DFT results

Formula, Space group, Method, Result
rhombohedral Ti3Li2K2Te6, R-3m, DFT-r2SCAN, mass density 4.57 g/cm3; energy relative to competing phases 65 meV/atom; atomization energy per atom 3.50 eV atom⁻¹; DOS at the Fermi level 0.29 per eV per atom
CaV2O5, Pmmn, r2SCAN+U, mass density 3.69 g/cm3; energy relative to competing phases -16 meV/atom
orthorhombic Cu2Mn, Pbcm, DFT-r2SCAN, mass density 8.11 g/cm3; energy relative to competing phases 29 meV/atom; atomization energy per atom 3.70 eV atom⁻¹; DOS at the Fermi level 0.30 per eV per atom
hexagonal LiKO2, P6_3/mmc, DFT-r2SCAN, mass density 2.54 g/cm3; energy relative to competing phases 87 meV/atom; atomization energy per atom 3.34 eV atom⁻¹